Computed values

| formula | symmetry | system | theory | enthalpy relative to the bcc structure [meV/atom] |
|---|---|---|---|---|
| manganese metal | Fm3̄m | at 6 gigapascals | PET-OMat-S (machine-learned potential) | -57.63 |